formula  symmetry  system  method  Nb–Sb nearest-neighbour bond length for charge +1 [Å]  Nb displacement from the ideal lattice site, charge state +1 [Å]  Nb–Sb nearest-neighbour bond length for charge 0 [Å]  Nb displacement from the ideal lattice site, charge state 0 [Å]  Nb–Al nearest-neighbour bond length for charge -1 [Å]  Nb displacement from the ideal lattice site, charge state -1 [Å]
cubic AlSb (aluminium antimonide)  F-43m  substitutional Nb on the Al site (NbAl)  r2SCAN+rVV10  2.73  0.14  2.75  0.09  2.83  2.50